Computed values

| Formula | Case | Theory | Remark | Areal density of contacts from the film's Hf to the electrode's Cu [per nm²] | Shortest length of contacts from the film's Hf to the electrode's Cu [Å] | Mean length of contacts from the film's Hf to the electrode's Cu [Å] |
|---|---|---|---|---|---|---|
| Cu/o-Hf$_{0.5}$Zr$_{0.5}$O$_{2}$/Cu stack in short circuit ((001)-oriented Pca2_1 film, (111)-oriented metal) | 8 cation planes thick, ordered alloy, fcc Cu strained to fit the film, abrupt single-domain model, polarization counted from cubic fluorite, at the interface that the polarization points away from | r²SCAN+rVV10 | not checked against measurements | 12.6 | 2.98 | 3.34 |